With PET-MAD-S 1.6 (machine-learned potential), we obtain for Ti5C2N3 (No. 12) (remark: without LO-TO splitting) a highest Γ-point phonon frequency of 640 cm-1.

Calculations on TiZrN (No. 65) with GGA-PBE (remark: without LO-TO splitting) yield a highest Γ-point phonon frequency of 567 cm-1.

Calculations on NiIrSi2 (No. 26) with PET-OMat-S (machine-learned potential) (remark: without LO-TO splitting) yield a highest Γ-point phonon frequency of 418 cm-1.

Calculations on NiCoFe (No. 107) with PET-OMat-S (machine-learned potential) (remark: without LO-TO splitting) yield a highest Γ-point phonon frequency of 259 cm-1.

With MACE-MPA-0 (machine-learned potential), we obtain for Al4SiO8 (No. 12) (remark: without LO-TO splitting) a highest Γ-point phonon frequency of 897 cm-1.

With PET-MAD-S 1.6 (machine-learned potential), we obtain for W2TiZrN2 (No. 38) (remark: without LO-TO splitting) a highest Γ-point phonon frequency of 739 cm-1.

Calculations on SnSiO4 (No. 20) with SevenNet-l3i5+D3(BJ) (machine-learned potential) (remark: without LO-TO splitting) yield a highest Γ-point phonon frequency of 982 cm-1.

Calculations on Sn2CdAu (No. 164) with PET-MAD-S 1.6 (machine-learned potential) (remark: without LO-TO splitting) yield a highest Γ-point phonon frequency of 141 cm-1.

With MACE-MPA-0+D3(BJ) (machine-learned potential), we obtain for LiSbSe2 (No. 129) (remark: without LO-TO splitting) a highest Γ-point phonon frequency of 247 cm-1.

With PET-OMat-S (machine-learned potential), we obtain for Sn2CuAu (No. 44) (remark: without LO-TO splitting) a highest Γ-point phonon frequency of 213 cm-1.

Calculations on Pt3S2Se4 (No. 12) with GGA-PBEsol (remark: without LO-TO splitting) yield a highest Γ-point phonon frequency of 313 cm-1.

With EAM (force field), we obtain for Ag3Al4 (R3m) (remark: doubtful: it relaxed to a cell whose proportions differ from the given one's by over 8%; without LO-TO splitting) a highest Γ-point phonon frequency of 289 cm-1.

Calculations on Zn2Mg3O5 (No. 12) with DFT-LDA (remark: without LO-TO splitting) yield a highest Γ-point phonon frequency of 569 cm-1.

Calculations on TaNbC2 (P4/mmm) with PET-OMAD-S (machine-learned potential) (remark: without LO-TO splitting) yield a highest Γ-point phonon frequency of 606 cm-1.

Calculations on Sn6CuAu5 (No. 164) with SevenNet-l3i5 (machine-learned potential) (remark: without LO-TO splitting) yield a highest Γ-point phonon frequency of 166 cm-1.

Calculations on a two-dimensional (2D) nanosheet of 2H-lead(II) iodide (1 layer) with PBE+D3(BJ) (remark: without LO-TO splitting) yield a highest Γ-point phonon frequency of 124 cm-1.